First-principles data

compound & symmetry & method & bulk modulus [GPa] \\
\hline
beryllium tin antimonide (BeSnSb$_{2}$) & I$\bar{4}$2d & r²SCAN+rVV10 & 54 \\
La$_{5}$MgZn$_{6}$ intermetallic & Immm & r2SCAN & 45 \\
Sm3MnGaS7 & P63 & r2SCAN & 63 \\
manganese cobalt ruthenium antimonide (MnCoRuSb) & F$\bar{4}$3m & r2SCAN & 187 \\
Mg3Ag4Ga4 & C2/m & r2SCAN & 75 \\
C$_{9}$H$_{11}$ClCuN$_{6}$ & Pmn2$_{1}$ & r²SCAN+rVV10 & 18 \\
CuSbF$_{7}$ & Imma & r2SCAN & 18 \\
Ta$_{5}$VW$_{6}$ intermetallic & Immm & r2SCAN & 255 \\
CsBi2Br7 & P-1 & r²SCAN+rVV10 & 16 \\
Ag2BeGeS4 & I-4 & r2SCAN & 71 \\
MgSnSb & Cm & r²SCAN+rVV10 & 37 \\
silver bismuth palladium sulfide (AgBiPdS$_{3}$) & P2$_{1}$2$_{1}$2$_{1}$ & r2SCAN & 36 \\